Calculated properties

MgZrPd2 [Fm-3m], (110) surface, 4.6 Å film | GGA-PBEsol | N(E) within ~0.2 eV of EF 0.905 states/eV per atom
orthorhombic CuC4N3 [Ima2, orthorhombic] | rev-vdW-DF2 | ΔHf 0.38 eV/atom
tetragonal Zr3AgZn2 [P4/mmm, tetragonal] | WC | N(E) within ~0.4 eV of EF 0.875 states/eV per atom
AlB2-type YSi2 | r²SCAN | N(E) within ~0.4 eV of EF 0.511 states/eV per atom
(101) tetragonal Sc5Au4In surface [P4/mmm, tetragonal], 13.2 Å thick | HISS (remark: doubtful: it includes the strain energy of another functional's geometry) | surface formation energy 1.48 J/m2
(11-20) trigonal Hf2S surface [P-3m1, trigonal], 10.3 Å thick | optB88-vdW | N(E) within ~0.2 eV of EF 0.610 states/eV per atom
tetragonal Hf4RhAu [P4/mmm, tetragonal], yttrium substitutional on hafnium (Y(Hf)) (13-fold site), 1-in-16 replacement | r²SCAN+SOC | N(E) within ~0.4 eV of EF 0.648 states/eV per atom
(11-20) rhombohedral CsClF6 surface [R-3m, rhombohedral], 14.3 Å thick | HSEsol | conduction band minimum below the vacuum level 4.50 eV
orthorhombic La2Ni3IrSn4 [C222, orthorhombic], aluminum substitutional on tin (Al(Sn)) (site 2 of 3), 1-in-12 replacement | BEEF-vdW | N(E) within ~0.4 eV of EF 0.662 states/eV per atom
Nb4AsP3 [Cm], neutral As-on-P antisite (site 5 of 6), 32-atom cell, from the pure elements | OFR2 (remark: doubtful: it includes the strain energy of another functional's geometry) | energy of formation 0.59 eV
tetragonal MgZr4Cu [P4/mmm, tetragonal], aluminum substitutional on magnesium (Al(Mg)), 1-in-4 replacement | GGA-PBEsol | N(E) within ~0.4 eV of EF 0.859 states/eV per atom
Ga2Al2NP3 [P1], neutral P vacancy (site 2 of 3), 32-atom cell | MS-PBEl (remark: doubtful: the moment doesn't fit the electron count, so bands are partly filled on this k-mesh) | total magnetization of the cell 0.778 Bohr magnetons | maximum local spin moment 0.091 Bohr magnetons
monoclinic FeIr5 [Cm, monoclinic] | HSE | net magnetization 0.64 μB per atom
tetragonal Mn4N3 [I4/mmm, tetragonal], copper substitutional on manganese (Cu(Mn)) (5-fold site), 1-in-20 replacement | r²SCAN | N(E) within ~0.4 eV of EF 0.345 states/eV per atom | spin polarization near the Fermi level -47.56 % | total magnetization of the cell 1.208 Bohr magnetons | maximum local spin moment 3.506 Bohr magnetons
triclinic ordered BiI2.5Br0.5 [P1, triclinic] | rVV10 | mh* (harmonic average over directions) 1.078 m₀ | shear modulus (VRH average) 6.83 GPa | Young's modulus E in the Hill approximation 17.60 GPa | ω_max(Γ) of the simulation cell 136.3 cm^-1 | enthalpy of mixing ΔH_mix from the R-3 end members BiBr3 and BiI3 3.084 meV per atom | Hill-averaged Poisson ratio 0.289
hexagonal Hf2RuAl3 [P6_3/mmc, hexagonal] | GGA-PBEsol | atomic volume 16.5 Å³/atom